Computed values

DFT (r2SCAN) predicts that AgAuInSb (P3m1, no. 156) has a density ρ of 9.73 g/cc, a decomposition energy ΔE_d (compound minus competing phases) of 65 meV per atom, a cohesive energy E_c of 2.91 eV atom⁻¹ and a N(E_F) of 0.32 per eV per atom.
DFT (r2SCAN) predicts that Sc4Ti3O12 (R3m) has a density ρ of 3.76 g/cc, a decomposition energy ΔE_d (compound minus competing phases) of 126 meV per atom and a cohesive energy E_c of 6.85 eV atom⁻¹.
vdW-DF-cx gives tantalum carbosulfide (P-3m1, no. 164) a density ρ of 9.32 g/cc, a decomposition energy ΔE_d (compound minus competing phases) of 89 meV per atom and a N(E_F) of 0.42 per eV per atom.
DFT (r2SCAN) predicts that LiZnSCl (R3m) has a density ρ of 2.87 g/cc, a decomposition energy ΔE_d (compound minus competing phases) of 69 meV per atom and a cohesive energy E_c of 3.28 eV atom⁻¹.